- rutile TiO2 with 2 Ga for Ti and 1 O vacancy in 8 formula units, lowest arrangement found, (110) film clamped to the lattice of SnO2, space group P1, the ideal rutile cell's axes a ≤ b, single domain at 0 K and fixed strain: LDA (remark: the same calculation in r2SCAN+rVV10 missed its lab check; for one orientation of the dopants; the cell is polar, so this may be a frozen ferroelectric's response; r2SCAN+rVV10 missed a lab check of how strain shifts anatase's soft mode; undoped rutile TiO2 comes out much too soft) P_ind normal to the film (E = 1 MV/cm, softer sense) 2.78 μC cm⁻², ESD (1 MV/cm, field normal to film, softer sense) 1.39 J/cm³
- rutile TiO2 with 2 Y for Ti and 1 O vacancy in 8 formula units, lowest arrangement found, (110) film at -2% biaxial strain, space group P1, the ideal rutile cell's axes a ≤ b, single domain at 0 K and fixed strain: r²SCAN+rVV10 with PBEsol's Born charges and ε∞ (remark: this method missed its lab check; for one orientation of the dopants; the cell is polar, so this may be a frozen ferroelectric's response; r2SCAN+rVV10 missed a lab check of how strain shifts anatase's soft mode; undoped rutile TiO2 comes out much too soft) P_ind normal to the film (E = 1 MV/cm, softer sense) 1.23 μC cm⁻², ESD (1 MV/cm, field normal to film, softer sense) 0.62 J/cm³
- perovskite KNbO3, (001) film at -1% biaxial strain, space group Cm, pseudocubic axes a ≤ b, single domain at 0 K and fixed strain: r²SCAN+rVV10 with PBEsol's Born charges and ε∞ (remark: this method missed its lab check; functionals give different space groups; the cell is polar, so this may be a frozen ferroelectric's response; r2SCAN+rVV10 missed a lab check of how strain shifts anatase's soft mode) P_ind normal to the film (E = 1 MV/cm, softer sense) 1.82 μC cm⁻², ESD (1 MV/cm, field normal to film, softer sense) 0.93 J/cm³
- Ba-substituted perovskite SrTiO3 (4 Ba on Sr sites per 8 formula units), one quasi-random cell, (001) film at -1% biaxial strain, space group P42mc, pseudocubic axes a ≤ b, single domain at 0 K and fixed strain: LDA (remark: the same calculation in r2SCAN+rVV10 missed its lab check; for one orientation of the dopants; the cell is polar, so this may be a frozen ferroelectric's response; r2SCAN+rVV10 missed a lab check of how strain shifts anatase's soft mode; omits the quantum motion that keeps real SrTiO3 non-polar) P_ind normal to the film (E = 1 MV/cm, softer sense) 6.24 μC cm⁻², ESD (1 MV/cm, field normal to film, softer sense) 3.42 J/cm³